Simulation summary

AgAl2Te4 in P-42m; DFT-LDA; volume per atom: 30.0 A^3/atom
ordered Si0.375Ge0.625 in R3m; WC (remark: doubtful: it includes the strain energy of another functional's geometry); E_f: 0.02 eV/atom
Li8TeSe3O16 in P2; DSH; calculated lowest direct bandgap: 6.192 eV; median of the energy distribution of optical transitions: 13.81 eV
NiPtAl2 in P4/mmm; vdW-DF; E_f: -0.77 eV/atom